| Compound | Symmetry | Method | Bulk modulus [GPa] |
|---|---|---|---|
| CsMgAgTe2 | I-4m2, #119 | GGA-PBEsol | 23 |
| CsRb2Ir3Te6 | Cm, #8 | GGA-PBEsol | 49 |
| YCuInGa4 | P4/mmm, #123 | GGA-PBEsol | 78 |
| MgPtCuSn | F-43m, #216 | GGA-PBEsol | 123 |